Calculated properties

Calculations on C₁₈H₁₅Cl₃N₂Zn (P-1, no. 2) with r2SCAN+rVV10 yield a formation energy from the elements of -0.2 eV per atom.
Calculations on FeAl2TeO8 (Cmmm) with r2SCAN+U yield an elastic tensor component C44 of 160 GPa, an elastic tensor component C55 of 153 GPa and an elastic tensor component C66 of 67.5 GPa.